Simulation summary

1. InGaZnO4 (amorphous, quench rate = 3 K/ps), Ga atom (bonded to 6 O; to 5 O without the defect; 2.41 Å from the defect) at interstitial H (charge -1; as a hydroxyl; nearest metals Ga at 2.4 Å, Ga at 2.5 Å, Zn at 2.5 Å, Ga at 2.6 Å and In at 2.7 Å): r²SCAN (remark: not checked against measurements; a learned potential made the glass; metals trap two of the electrons, and in HSE06 such forms are almost never as stable as charge +1; includes a lasting rearrangement of the glass; without the cell's charged background, about 0.2 eV higher per unit of positive charge; with the core hole its sign may differ) initial-state Ga 1s binding-energy shift (relative to its element's mean in the defect-free film) -0.06 eV, initial-state Ga 1s binding-energy shift (relative to the same atom without the defect) -0.09 eV
2. amorphous Ga-Zn mixed oxide with a molar Ga-to-Zn ratio of 2:1, Ga atom (bonded to 4 O; 3.31 Å from the defect) at an O vacancy holding one H (charge -1; as H on metal; the missing O was bonded to 3 Ga; nearest metals Ga at 1.9 Å, Ga at 1.9 Å, Ga at 2.3 Å, Zn at 3.2 Å and Ga at 3.3 Å): r²SCAN (remark: not checked against measurements; a learned potential made the glass; metals trap two of the electrons, and in HSE06 such forms are almost never as stable as charge +1; without the cell's charged background, about 0.2 eV higher per unit of positive charge; with the core hole its sign may differ) initial-state Ga 1s binding-energy shift (relative to its element's mean in the defect-free film) -0.10 eV, initial-state Ga 1s binding-energy shift (relative to the same atom without the defect) 0.15 eV
3. amorphous In-Ga-Zn oxide (In:Ga:Zn = 1:3:2), Ga atom (bonded to 4 O; 3.97 Å from the defect) at interstitial H (charge +1; as a hydroxyl; nearest metals Zn at 2.4 Å, Zn at 2.5 Å, In at 2.6 Å, Zn at 2.7 Å and Zn at 3.0 Å): r²SCAN (remark: not checked against measurements; a learned potential made the glass; without the cell's charged background, about 0.2 eV higher per unit of positive charge; with the core hole its sign may differ) initial-state Ga 1s binding-energy shift (relative to its element's mean in the defect-free film) 0.14 eV, initial-state Ga 1s binding-energy shift (relative to the same atom without the defect) 0.16 eV
4. amorphous Ga2O3, Ga atom (with a share of the trapped electrons; neighbours O at 1.92, 2.04 and 2.27 Å; nearest metal Ga at 2.49 Å; 4.92 Å from the defect) at interstitial H (charge -1; as a hydroxyl; nearest metals Ga at 2.3 Å, Ga at 2.5 Å, Ga at 2.6 Å, Ga at 2.9 Å and Ga at 3.2 Å): r²SCAN (remark: not checked against measurements; a learned potential made the glass; metals trap two of the electrons, and in HSE06 such forms are almost never as stable as charge +1; includes a lasting rearrangement of the glass; without the cell's charged background, about 0.2 eV higher per unit of positive charge; with the core hole its sign may differ) initial-state Ga 1s binding-energy shift (relative to its element's mean in the defect-free film) -0.41 eV, initial-state Ga 1s binding-energy shift (relative to the same atom without the defect) -0.51 eV
5. a-In–Ga–Zn–O with cation ratio In:Ga:Zn = 1:3:6, Ga atom (bonded to 5 O; 3.04 Å from the defect) at interstitial H (charge -1; as a hydroxyl; nearest metals Zn at 2.5 Å, Zn at 2.5 Å, Zn at 2.6 Å, Zn at 2.8 Å and Zn at 3.0 Å): r²SCAN (remark: not checked against measurements; a learned potential made the glass; it may ionize in a larger cell; metals trap two of the electrons, and in HSE06 such forms are almost never as stable as charge +1; without the cell's charged background, about 0.2 eV higher per unit of positive charge; with the core hole its sign may differ) initial-state Ga 1s binding-energy shift (relative to its element's mean in the defect-free film) 0.11 eV, initial-state Ga 1s binding-energy shift (relative to the same atom without the defect) 0.12 eV